Crystal; Space group; System; Method; Remark; Result
LaNiPO; P4/nmm; geometry optimized at the r²SCAN level; r²SCAN + SOC; -; "product of bulk resistivity and electron mean free path for current along a, with constant mean free path 11.5 ×10⁻¹⁶ Ω m²; ρ₀λ product along c (constant mean free path approximation) 1720 ×10⁻¹⁶ Ω m²; resistivity × mean free path (constant MFP, based on direction-averaged conductivity) 17.2 ×10⁻¹⁶ Ω m²"
amorphous InGaO_x (In/Ga = 1/1); -; "In atom (with a share of the trapped electrons; neighbours O at 2.10, 2.15, 2.19 and 2.30 Å; nearest metal In at 2.91 Å; 2.0 Å from the defect) at an O vacancy holding one H (charge -1; as H on metal; the missing O was bonded to 3 In and 1 Ga; nearest metals In at 2.0 Å, Ga at 2.1 Å, In at 2.2 Å, In at 2.4 Å and Ga at 3.2 Å)"; r²SCAN; "a learned potential made the glass; it may ionize in a larger cell; metals trap two of the electrons, and in HSE06 such forms are almost never as stable as charge +1"; ns(defect) − ns(no defect) within the same atom's sphere 0.15
beta-MoSi2; P6222; interstitial P, with the pure elements as reservoirs; r²SCAN with HSE06 band edges; "an unsure finite-size correction; a lower state may be missing; not checked against measurements"; "E_form (EF at midgap) 7.14 eV; stable charge state q at midgap EF -1 e"
Si(100)-(2×1), with one OH and one H on each dimer, and every OH on the same side of the row; -; "C atom (in C12H33HfN4; bonded to 3 H and N; one of 4 alike) of reacted Hf(NEtMe)4 (turned into C12H33HfN4 (with H from the slab, on O)), coverage 0.42 per nm²"; r²SCAN on r²SCAN+rVV10 geometries; other products may be lower; "initial-state Bader charge of C (no core hole) 0.32 e; Q_Bader of C (final state, incl. core-hole charge) -0.80 e; increase in the adsorbate's Bader electron population with the core hole (an overestimate of the charge transfer) 0.10; difference between the highest and lowest initial-state C 1s shifts of like atoms 0.65 eV"
amorphous GaZnO_x (Ga/Zn = 1/1); -; "11 O atoms (those within 4 Å of the defect) at an O vacancy (charge 0; the missing O was bonded to 2 Ga and 1 Zn; nearest metals Zn at 1.6 Å, Ga at 1.6 Å, Ga at 2.7 Å, Zn at 3.7 Å and Ga at 3.7 Å)"; r²SCAN; "not checked against measurements; a learned potential made the glass"; average initial-state O 1s BE shift vs. the same atoms in the defect-free cell -0.05 eV
AlMe2Cl adsorbed on amorphous Si3N4 with 4.3 F and 4.3 NH per nm²; -; 0.86 intact molecules per nm²; RPA@PBEsol//r²SCAN+rVV10; "not checked against measurements; one small patch, and a learned potential made the glass; counts from the monomer, though the vapour can be largely dimers; the surface is metastable, as it has a lower form"; E_slab+ads − E_slab − E_ads,free -1.12 eV
atomic Ir bound to the iodine-modified Ir(111) surface (2.9 I adatoms per nm²); -; surface cell area 1.03 nm²; r²SCAN+rVV10//rev-vdW-DF2; the same calculation in rev-vdW-DF2 missed its lab check on clean surfaces; "formation energy relative to the Ir bulk phase 1.77 eV; change in adsorption energy relative to the clean surface (positive = weaker binding) -0.16 eV"
reaction tmm* + O* → CH2C(CH)CH2* + OH* on Mo(111); -; tmm: trimethylenemethane; rev-vdW-DF2; this method missed its lab check; activation energy relative to the separately adsorbed reactants 1.15 eV
gas-phase reaction AlH2Br → AlH2 + Br; -; -; a collision-limit estimate on CCSD(T)//PBE0-D3(BJ) with Lindemann falloff; not checked against measurements; log10 of the upper-bound first-order rate constant (s⁻¹) at 300 °C under 100 Pa of N2 -26.7
oxidation of the Si-Si bond in the silicon cluster model SiH2(SiH3)-SiH3 by aqueous H2O2/NH3; -; microsolvated by 3 additional waters, 1 M etchant with its components preassociated, oxidation via a stepwise route; DLPNO-CCSD(T)/CBS//B3LYP-D4 plus ωB97M-V/SMD solvation; this method missed its lab check; "reactant-complex free energy at 25 °C, referenced to the free reactants 30.2 kJ mol⁻¹; Gibbs free energy of the first transition state (Si-O bond formation and H transfer) relative to the separated reactants at 25 °C 71.5 kJ mol⁻¹; G_rel of the intermediate (adduct, 25 °C, separated reactants as reference) 65.4 kJ mol⁻¹; Gibbs free energy of TS2 (Si–O bond formation, Si–Si and O–O bond cleavage) relative to the separated reactants at 25 °C 85.4 kJ mol⁻¹; ΔG of the product complex vs. separated reactants (25 °C) -465.1 kJ mol⁻¹"
low-density a-InGaZnO4 model with ρ = 5.24 g·cm⁻³; -; Ga atom (bonded to 4 O at 1.82 to 1.89 Å) (the higher in coupling of 2 such), defect-free, melt-quenched sample 4; HSE06 on r²SCAN geometries; "such values missed their lab check; a learned potential made the glass"; ⁷¹Ga quadrupolar coupling constant C_Q 14.4 MHz
3C-SiC; -; Zn on the Si site, defect charge -2, concentration 1e20 cm⁻³, carrier-phonon scattering not included; HSE06 (partly with r²SCAN force constants) + T-matrix and Boltzmann transport; "the same calculation in r2SCAN missed its lab check on dopants that give free carriers; the defect's scattering is probably a little low; may not be converged in the phonon mesh"; phonon thermal conductivity at 300 K with defect-induced force-constant changes but no mass difference 353 W/m·K
amorphous InZnO_x (In/Zn = 1/3); -; "O atom (bonded to 4 Zn; 2.58 Å from the defect) at interstitial H (charge +1; as a hydroxyl; nearest metals Zn at 2.3 Å, Zn at 2.4 Å, Zn at 2.5 Å, Zn at 2.6 Å and Zn at 2.7 Å)"; r²SCAN; "not checked against measurements; a learned potential made the glass; without the cell's charged background, about 0.2 eV higher per unit of positive charge; with the core hole its sign may differ"; "ΔEB(O 1s, initial state) with respect to the pristine-film O average -0.12 eV; initial-state O 1s core-level binding energy shift relative to the same atom in the defect-free structure 0.05 eV"
sinoite (Si2ON2); -; Hf on the Si site; DD-RSH-CAM; "spin-orbit coupling matters here, and is left out; less sure for a partly filled d or f shell; the host's gap may be too wide"; "transition level ε(1+/0) measured from the VBM 0.92 eV; transition level ε(1+/0) measured down from the CBM 7.19 eV; transition level ε(0/2−) measured from the VBM 6.57 eV; transition level ε(0/2−) measured down from the CBM 1.54 eV"
scission of surface-bound Ti(C6H6)(NH3) into surface-bound Ti(NH3) and C6H6 on the N/Ti termination of TiN(100); -; -; harmonic transition-state theory on optB88-vdW//rev-vdW-DF2; the same calculation in rev-vdW-DF2 missed its lab check on barriers; "log10 of the rate constant of the forward reaction in s⁻¹ at 200 °C -1.6; log10 of the rate constant of the forward reaction in s⁻¹ at 300 °C 1.3; log10 of the rate constant of the forward reaction in s⁻¹ at 400 °C 3.3; log₁₀(k_−1/s⁻¹), reverse step, per site with θ = 1 for each reacting adsorbate, T = 300 °C 12.2"
gaseous SnF4(NMe3); -; name: tetrafluoro(trimethylamine)tin; ωB97M-V without VV10//ωB97X-D3(BJ); not checked against measurements; electronic contribution to the mean static polarizability 11.9 Å³